Simulation summary

Q: What does DFT (PBEsol) give for neutral Ru on the Sc site in ScRu in R-3m, no. 166 ((111) biaxial strain ε = +2%, 32-atom cell, Sc-rich limit)?
A: The formation energy is 2.5 eV.

Q: What does MACE-MPA-0 (machine-learned potential) give for Hf3Ta5C5 in Cm, no. 8?
A: The volume is 14 Å³/atom.

Task: estimate the DFT (PBE) result for neutral Ge on the Pd site (site 1 of 2) in PdNiGe in Pmn2_1, no. 31 (24-atom supercell).
Answer: density of states within about 0.4 eV of the Fermi level 0.430 states/eV per atom

Task: estimate the HSE06 hybrid DFT result for 4H-ZnS.
Answer: calculated widest gap near the Fermi level 3.424 eV and calculated gap between filled and empty levels 3.424 eV
As measured, ZnS (P63mc) has a band gap of 3.85 eV (4H).